crystal; case; method; result
tetragonal polymorph of ZrO2 (P42/nmc) with titanium replacing 6.25% of the host cations; clamped to the polar phase's (001) plane at -1% biaxial strain, in its own lowest orientation, one quasi-random Zr30Ti2O64 cell; r2SCAN+rVV10; "average effective coordination number of Ti 4.3; mean bond distance of Ti to its bonded neighbours 1.897 Å; average effective coordination number of Zr 6.6; mean bond distance of Zr to its bonded neighbours 2.142 Å; average effective coordination number of O 3.2; mean bond distance of O to its bonded neighbours 2.122 Å"
Hf0.5Zr0.5O2:Ti (Pca2₁, Ti on 6.25% of cation sites); clamped to the polar phase's (111) plane at -2% biaxial strain, in its own lowest orientation, one quasi-random Hf15Zr15Ti2O64 cell; r2SCAN+rVV10; "average effective coordination number of Ti 6.2; mean bond distance of Ti to its bonded neighbours 2.018 Å; average effective coordination number of Hf 6.8; mean bond distance of Hf to its bonded neighbours 2.117 Å; average effective coordination number of Zr 6.8; mean bond distance of Zr to its bonded neighbours 2.129 Å"